Computed values

formula; space group; system; functional; remark; result; experimental value
ordered Sn0.5Ge0.5; R-3m, no. 166; gallium atom occupying a tin lattice site (Ga_Sn), 1 in 14; DFT (LDA); doubtful: it includes the strain energy of another functional's geometry; substitution energy E_sub -0.24 eV; -
HfSSe; P-3m1, no. 164; iodine atom occupying a sulfur lattice site (I_S), 1 in 8; r2SCAN+D3(BJ); doubtful: the moment doesn't fit the electron count, so bands are partly filled on this k-mesh; "net spin magnetic moment per cell 0.558 Bohr magnetons; highest spin moment of any atom 0.103 Bohr magnetons"; -
rhombohedral LaGaO3; -; -; DFT-HSE06; -; calculated E_g 5.06 eV; LaGaO3 (orthorhombic perovskite, Pnma): band gap = 4.4 eV
Co7Ti4Ge6; Im-3m, no. 229; platinum atom occupying a cobalt lattice site (Pt_Co) (6-fold site), 1 in 14; DFT-PBE; doubtful; density of states within about 0.4 eV of the Fermi energy 0.654 states/eV per atom; -